V4Ru3Rh [P4/mmm] by r²SCAN => largest magnetic moment from the spin density integrated over an atomic sphere 1.06 μB
Co2Ni3Pd [R-3m] by r²SCAN => electric field gradient (EFG) Vzz at nickel nuclei -0.78 ×10²¹ V/m², quadrupole asymmetry parameter for nickel 0.99, modulus of the nickel nuclear quadrupole coupling e²Qq/h 3.07 MHz, highest-frequency Ni NQR line 1.77 MHz, electric field gradient (EFG) Vzz at palladium nuclei -0.15 ×10²¹ V/m², quadrupole asymmetry parameter for palladium 0.00
Y2NiIrGa4 [Amm2] by r²SCAN => shear modulus μ 49.1 GPa, Young's modulus E 128 GPa, Poisson ratio 0.30, density 8.26 g/cm^3, bulk modulus 101 GPa, universal anisotropy factor AU 1.1
SnAsSe3 [P63mc] by HSE => theoretical Eg 0.0 eV